- Pt(111) (clean surface), ordered monolayer of the phosphonic acid C12H24F3O3P (R-PO(OH)2 → RPO3H* + ½ H2, R = 12,12,12-trifluorododecyl), 5 molecules per square nanometre, with 1 in the computational cell: optB88-vdW on rev-vdW-DF2 geometries (remark: not checked against measurements; includes a rearrangement of the surface) average reaction energy per adsorbate (uncoated surface and gas as reference, negative = favourable) -2.30 eV
- unmodified ZrO2(-111) in the monoclinic phase, ordered monolayer of the carboxylic acid C12H22O2 (R-COOH → RCOO* + H*, R = undec-10-enyl, H* on a surface anion), 4.51 molecules per square nanometre, with 2 in the computational cell: rev-vdW-DF2 (remark: not checked against measurements) average reaction energy per adsorbate (uncoated surface and gas as reference, negative = favourable) -2.67 eV, area-normalized reaction energy with respect to the uncoated substrate and the vapor (negative values favorable) -12.1 eV/nm²
- hydroxylated monoclinic HfO2(-111), with 2.3 terminal OH and 2.3 bridging OH per nm², ordered monolayer of the aminosilane C22H49NSi (O-H* + R-SiMe2(NMe2) → O-SiMe2R* + HNMe2, R = octadecyl), 2.29 molecules per nm², 1 per cell: rev-vdW-DF2 (remark: not checked against measurements) average reaction energy per adsorbate (uncoated surface and gas as reference, negative = favourable) -2.35 eV, area-normalized reaction energy with respect to the uncoated substrate and the vapor (negative values favorable) -5.4 eV/nm²
- Al(111) (clean surface), ordered monolayer of the phosphonic acid C10H6F17O3P (R-PO(OH)2 → RPO3H* + ½ H2, R = 1H,1H,2H,2H-perfluorodecyl), 3.63 molecules per square nanometre, with 1 in the computational cell: BEEF-vdW on rev-vdW-DF2 geometries (remark: not checked against measurements; a thicker slab binds a little more weakly) average reaction energy per adsorbate (uncoated surface and gas as reference, negative = favourable) -2.90 eV
- clean (1-102) facet of α-phase Al2O3, ordered monolayer of the carboxylic acid C11H5F17O2 (R-COOH → RCOO* + H*, R = 1H,1H,2H,2H-perfluorodecyl, H* on a surface anion), 3.08 molecules per square nanometre, with 3 in the computational cell: BEEF-vdW on rev-vdW-DF2 geometries (remark: not checked against measurements) average reaction energy per adsorbate (uncoated surface and gas as reference, negative = favourable) -3.43 eV
- bare Mo(110), ordered monolayer of the sulfonic acid C6H6O3S (R-SO3H → RSO3* + ½ H2, R = phenyl), 4.09 molecules per nm², 2 per cell: r2SCAN+rVV10 on rev-vdW-DF2 geometries (remark: not checked against measurements) average reaction energy per adsorbate (uncoated surface and gas as reference, negative = favourable) -3.10 eV, substrate workfunction (WF) before SAM deposition 4.77 eV
- uncovered (110) surface of TiO2 with the rutile structure, ordered monolayer of the carboxylic acid C5H10O2 (R-COOH → RCOO* + H*, R = butyl, H* on a surface anion), 5.23 molecules per square nanometre, with 2 in the computational cell: BEEF-vdW on rev-vdW-DF2 geometries (remark: not checked against measurements; sensitive to the slab's thickness; not every molecule is bonded to the surface; protons moved, so the layer isn't quite the equation's product) average reaction energy per adsorbate (uncoated surface and gas as reference, negative = favourable) -1.18 eV
- Rh(111) (clean surface), ordered monolayer of the phosphonic acid C7H9O3P (R-PO(OH)2 → RPO3H* + ½ H2, R = benzyl), 3.22 molecules per square nanometre, with 1 in the computational cell: BEEF-vdW on rev-vdW-DF2 geometries (remark: not checked against measurements) average reaction energy per adsorbate (uncoated surface and gas as reference, negative = favourable) -1.34 eV, substrate workfunction (WF) before SAM deposition 5.37 eV
- bare β-Ga2O3(010), ordered monolayer of the alcohol C12H26O (R-OH → RO* + H*, R = dodecyl, H* on a surface anion), 1.46 molecules per square nanometre, with 1 in the computational cell: rev-vdW-DF2 (remark: not checked against measurements; the uncoated surface has a lower, rebuilt form; includes a rearrangement of the surface) average reaction energy per adsorbate (uncoated surface and gas as reference, negative = favourable) -3.36 eV, area-normalized reaction energy with respect to the uncoated substrate and the vapor (negative values favorable) -4.9 eV/nm²
- Ni(111) (clean surface), ordered monolayer of the thiol C11H24OS (R-SH → RS* + ½ H2, R = 11-hydroxyundecyl), 4.81 molecules per square nanometre, with 1 in the computational cell: BEEF-vdW on rev-vdW-DF2 geometries (remark: not checked against measurements) average reaction energy per adsorbate (uncoated surface and gas as reference, negative = favourable) -1.90 eV, substrate workfunction (WF) before SAM deposition 5.28 eV
- bare RuO2(110), ordered monolayer of the carboxylic acid C9H18O2 (R-COOH → RCOO* + H*, R = octyl, H* on a surface anion), 2.55 molecules per nm², 1 per cell: r2SCAN+rVV10 on rev-vdW-DF2 geometries (remark: not checked against measurements; r2SCAN+rVV10's magnetism here may be an artefact; without spin, though the layer may be magnetic) average reaction energy per adsorbate (uncoated surface and gas as reference, negative = favourable) -3.46 eV
- bare RuAl(110) surface, ordered monolayer of the carboxylic acid C9H18O2 (R-COOH → RCOO* + ½ H2, R = octyl), 3.19 molecules per square nanometre, with 2 in the computational cell: optB88-vdW on rev-vdW-DF2 geometries (remark: not checked against measurements; r2SCAN+rVV10's magnetism here may be an artefact) average reaction energy per adsorbate (uncoated surface and gas as reference, negative = favourable) -2.19 eV
- wurtzite ZnO, clean (10-10) surface, ordered monolayer of C6H6O (R-OH → RO* + H*, R = phenyl, H* on a surface anion), 2.98 molecules per square nanometre, with 1 in the computational cell: BEEF-vdW on rev-vdW-DF2 geometries (remark: not checked against measurements) average reaction energy per adsorbate (uncoated surface and gas as reference, negative = favourable) -1.74 eV
- Ir(111) (clean surface), ordered monolayer of the thiol C7H8S (R-SH → RS* + ½ H2, R = benzyl), 4.49 molecules per square nanometre, with 2 in the computational cell: rev-vdW-DF2 (remark: not checked against measurements; a thicker slab probably binds a little more strongly) average reaction energy per adsorbate (uncoated surface and gas as reference, negative = favourable) -2.02 eV, area-normalized reaction energy with respect to the uncoated substrate and the vapor (negative values favorable) -9.1 eV/nm²
- Au(111) (clean surface), ordered monolayer of the amine C6H7N (R-NH2 → RNH2*, R = phenyl), 3.43 molecules per square nanometre, with 1 in the computational cell: optB88-vdW on rev-vdW-DF2 geometries (remark: not checked against measurements; without the herringbone reconstruction) average reaction energy per adsorbate (uncoated surface and gas as reference, negative = favourable) -0.96 eV
- bare tetragonal W2N(001), of the β-Mo2N type, ordered monolayer of the thiol C12H26S (R-SH → RS* + ½ H2, R = dodecyl), 5.46 molecules per nm², 1 per cell: BEEF-vdW on rev-vdW-DF2 geometries (remark: not checked against measurements; the uncoated surface has a lower, rebuilt form) average reaction energy per adsorbate (uncoated surface and gas as reference, negative = favourable) -2.52 eV